ZrO2 (P42/nmc), Ni substituting for Zr, 1 in 8; B1WC (remark: doubtful); calculated max. energy gap near E$_F$ 2.635 eV [measured: undoped ZrO2 (tetragonal, P42/nmc): band gap 5.8 eV]
monoclinic In$_4$Po$_3$Rb$_4$Te (Cm); PET-MAD-S 1.6 (machine-learned potential); ΔE$_f$ -0.75 eV/atom
tetragonal GaIrMn$_3$Pt$_{11}$ (P4mm); r2SCAN; a-axis length 3.892 angstrom; unit cell dimension c 15.67 angstrom
triclinic ordered BeGe$_{0.5}$Si$_{0.5}$AsP (P1); SCAN; ΔE$_f$ -0.34 eV/atom
Ba8Au5Ag (I-4), neutral Ba vacancy (next to 3 Au), 28-atom cell, from the pure elements; PBEsol; formation energy 1.24 eV
orthorhombic ordered In$_{0.8}$Al$_{0.2}$As$_{0.1}$P$_{0.1}$Sb$_{0.8}$ (C222); r2SCAN; ΔE$_f$ -0.25 eV/atom
monoclinic ordered Ba$_{0.5}$Sr$_{0.25}$Ca$_{0.25}$Te (P2/m); HSE06; ΔE$_f$ -1.96 eV/atom
monoclinic B$_2$BaMgO$_5$ (C2), rubidium-for-barium substitution (Rb$_{Ba}$), 1/6 substitution; optB86b-vdW (remark: doubtful: the moment doesn't fit the electron count, so bands are partly filled on this k-mesh); calculated max. energy gap near E$_F$ 4.450 eV; calculated HOMO-LUMO energy gap ΔE$_{HL}$ 0.000 eV
hexagonal CdEuPb (P6$_3$mc); PBEsol; mean atomic volume 27.6 Å3/atom
rhombohedral Cl$_6$NaSr$_2$Tl (R3), scandium-for-strontium substitution (Sc$_{Sr}$) (site 2 of 2), 1/8 substitution; vdW-DF-C09; net spin magnetisation per cell 1 μ_B; largest atomic spin magnetic moment 0.746 μ_B
orthorhombic ordered Ga$_{0.75}$Al$_{0.25}$As (Pmm2), neutral arsenic-on-aluminum antisite defect (As$_{Al}$), 32-site supercell; rVV10; calculated HOMO-LUMO energy gap ΔE$_{HL}$ 0.102 eV
rhombohedral FeLa$_2$NaO$_6$ (R$\bar{3}$), neutral iron-on-lanthanum antisite defect (Fe$_{La}$), supercell size: 30 atoms, reference: pure elements; r2SCAN; formation energy 6.85 eV